- trigonal PmTa₂₆C₂₇ [P3̄m1]: r²SCAN V/N 11.3 Å3/atom
- cubic NiSe [F4̄3m]: r²SCAN enthalpy of formation -0.23 eV/atom [measured: NiSe (phase not stated): formation enthalpy = -14.1 kcal/mol, or -0.306 eV/atom (298 K)]
- hexagonal InNb₃O₆ [P6̄2m]: r²SCAN V/N 15.8 Å3/atom
- TiAg2Al5 [Pmma]: r²SCAN magnetic moment per atom 0.00 Bohr magnetons per atom